Computed values

Ti$_{5}$CN$_{4}$ (space group I4/m, no. 87)
functional: DFT (r2SCAN)
bulk modulus B: 289 GPa

Ti$_{2}$V$_{3}$N$_{5}$ (space group C2/m, no. 12)
functional: DFT (r2SCAN)
bulk modulus B: 270 GPa

β-BaCu$_{2}$S$_{2}$
functional: r2SCAN+rVV10
bulk modulus B: 77 GPa

thorium diselenide (space group P$\bar{6}$2m, no. 189)
functional: DFT (r2SCAN)
bulk modulus B: 91 GPa